DFT results

Calculations on Al4CoRu2 (No. 123) with HSE06 yield a bulk modulus of 175 GPa.

Calculations on Ce3FeIn (Pm-3m) with r2SCAN yield a bulk modulus of 67 GPa.

With PBEsol, we obtain for Rb2SiH6 (No. 225) (with the lattice vectors of Cs2SiH6) a bulk modulus of 10 GPa.

With SevenNet-0 (machine-learned potential), we obtain for CrV4Si3 (No. 140) a bulk modulus of 185 GPa.

Calculations on RhSc2Mg (No. 123) with MACE-MPA-0 (machine-learned potential) yield a bulk modulus of 65 GPa.

With PET-OMat-S (machine-learned potential), we obtain for Pt2NiAg3 (C2/m) (on the lattice of Pt2NiCu3) a bulk modulus of 381 GPa.

Calculations on Mo2P3 (No. 12) with PET-OMat-S (machine-learned potential) yield a bulk modulus of 78 GPa.

Calculations on GaTa2 (No. 139) (with the lattice vectors of Ta2Cd) with HSE06 yield a bulk modulus of 94 GPa.

Calculations on CdPd2 (No. 12) with r2SCAN yield a bulk modulus of 142 GPa.

Calculations on Lu3GaO (Pm-3m) with r2SCAN yield a bulk modulus of 99 GPa.

With PET-OMAD-S (machine-learned potential), we obtain for HfRh10Ge5 (No. 6) a bulk modulus of 197 GPa.

Calculations on Bi2Zr3P (No. 63) with PBEsol yield a bulk modulus of 110 GPa.

Calculations on GaScLa2O6 (No. 12) with SevenNet-l3i5 (machine-learned potential) yield a bulk modulus of 156 GPa.

Calculations on NiFe3 (No. 65) with EAM (force field) (remark: doubtful: it relaxed to a cell whose proportions differ from the given one's by over 8%) yield a bulk modulus of 157 GPa.

With MACE-MPA-0 (machine-learned potential), we obtain for Ag8Cd (I4/mmm) a bulk modulus of 78 GPa.

Calculations on Ir2Tl5 (C2/c) with r2SCAN yield a bulk modulus of 61 GPa.

Calculations on Mg5FeZr6 (No. 71) with PBEsol yield a bulk modulus of 66 GPa.

With PBEsol, we obtain for AlGaIr4Ni2 (No. 123) a bulk modulus of 260 GPa.

With r2SCAN, we obtain for Au4NbCa3 (No. 123) a bulk modulus of 73 GPa.

With r2SCAN, we obtain for Au (gold) a bulk modulus of 155 GPa. In the lab, Au (Fm-3m) shows a bulk modulus of 180 GPa (fcc).

With LDA, we obtain for MgIn2S4 (magnesium indium sulfide) (No. 166) a bulk modulus of 44 GPa.

With r2SCAN, we obtain for Al2AgPd6 (No. 69) a bulk modulus of 164 GPa.

Calculations on RhPdSc2 (No. 123) with PET-OMat-S (machine-learned potential) yield a bulk modulus of 122 GPa.

Calculations on CaSrBa2S4 (No. 2) with PET-OMat-S+D3(BJ) (machine-learned potential) yield a bulk modulus of 50 GPa.

With PET-OMAD-S (machine-learned potential), we obtain for Ga8B4AsPSb10 (Cm) a bulk modulus of 64 GPa.

Calculations on Ti2WGe3 (No. 38) with PET-OMat-S (machine-learned potential) yield a bulk modulus of 131 GPa.

Calculations on Mg5HgSTe5 (Pmm2) with MACE-MPA-0 (machine-learned potential) yield a bulk modulus of 37 GPa.

Calculations on AuCuPd4 (No. 12) with PET-OMAD-S (machine-learned potential) yield a bulk modulus of 182 GPa.

With LDA, we obtain for Ir6CrHf (No. 123) a bulk modulus of 345 GPa.

Calculations on In4GaAsP4 (No. 160) with PET-OMat-S (machine-learned potential) yield a bulk modulus of 59 GPa.

Calculations on FrK2Ag3Sb2 (R-3m) (on the lattice of FrRb2Ag3Sb2) with r2SCAN yield a bulk modulus of 15 GPa.

With vdW-DF-cx, we obtain for CdHg2S2Se (R3m) a bulk modulus of 56 GPa.